With DFT (LDA), we obtain for Au2InSb [P4/mmm, #123] a D(E) averaged from about 0.2 eV below to about 0.2 eV above E_F of 0.400 states/eV per atom and a Fermi-surface average of v_F of 10.33 10⁵ m/s.
Calculations on Nb5Se4 [I4/m, #87] with DFT-PBEsol yield a D(E) averaged from about 0.2 eV below to about 0.2 eV above E_F of 0.535 states/eV per atom, a G_H of 59.81 GPa, a Hill-averaged Young's modulus of 155.2 GPa, an elastic stiffness coefficient c11 of 183.5 GPa, an elastic stiffness coefficient c12 of 113.6 GPa and an elastic stiffness coefficient c13 of 82.48 GPa.